Ruddlesden–Popper K3Cd2F7 [I4/mmm] by r2SCAN -> volume per atom 17.5 Å3/atom
NbTiZr [Pm, No. 6] by r2SCAN -> volume per atom 19.5 Å3/atom
CuZr [Pnma, No. 62] by r2SCAN -> volume per atom 17.4 Å3/atom
Cr4Si2O7Cl2 [Pc, No. 7] by r2SCAN+U -> volume per atom 14.2 Å3/atom
Ga2InCl7 [Pna21, No. 33] by r2SCAN+rVV10 -> volume per atom 27.1 Å3/atom
Cr5Mn4 [I4/mmm] by r2SCAN -> volume per atom 14.1 Å3/atom
NiCa2TeO6 [P21/c, No. 14] by r2SCAN+U -> volume per atom 11.6 Å3/atom
RuCs3Cl7 [P4/mbm, No. 127] by r2SCAN+rVV10 -> volume per atom 31.4 Å3/atom